First-principles data

Compound	Space group	System	Method	Surface energy γ [J/m²]
InAl2N2P (11-20)	P3m1	3.5-Å-thick slab	DFT (PBEsol)	0.76